First-principles data

formula; system; method; result
first-order saddle point on the gas-phase potential energy surface for SiCl(CH3)3 + Si(OCH3)(OSiH3)3 → Si(CH3)3(OSi(OSiH3)3) + CH3Cl; "singlet path, step 2 of 2; second reactant: a molecular model of a methoxy group; surface modeled: silica"; ωB97X-D3(BJ); "r(C–Cl) for the bond made in the reaction 2.54 angstrom; Mayer bond order of the new C–Cl bond made by the reaction 0.45"
the gas-phase abstraction SiHCl3 + CH3 → SiHCl2 + CH3Cl; -; ωB97X-D3(BJ); "length of the new carbon–chlorine bond in the second reaction product 1.77 angstrom; C-Cl Mayer BO (bond formed, product 2) 0.97; charge on the carbon centre in the second product by Hirshfeld partitioning -0.08 e"
gaseous CCl2Br⁻; singlet, anion of: bromodichloromethyl radical; ωB97X-D3(BJ); "distance from central C to ligand Cl 1.850 angstrom; distance between C and Br 2.052 angstrom; θ_Br-C-Cl 103 °; θ_Cl-C-Cl 103 °"
CuCl + CH3 → Cu + CH3Cl (abstraction, gas phase); -; ωB97X-D3(BJ); "length of the new carbon–chlorine bond in the second reaction product 1.77 angstrom; C-Cl Mayer BO (bond formed, product 2) 0.97; charge on the carbon centre in the second product by Hirshfeld partitioning -0.08 e"
gaseous CCl⁺; singlet, cation of: chloromethylidyne radical; ωB97X-D3(BJ); distance between C and Cl 1.531 angstrom
the transition state of the gas-phase reaction HCl + Si(OCH3)(OSiH3)3 → Si(OH)(OSiH3)3 + CH3Cl; "singlet path; second reactant: a molecular model of a methoxy group; surface modeled: silica"; ωB97X-D3(BJ); "forming C–Cl bond length 2.55 angstrom; C–Cl Mayer bond order (forming bond) 0.46"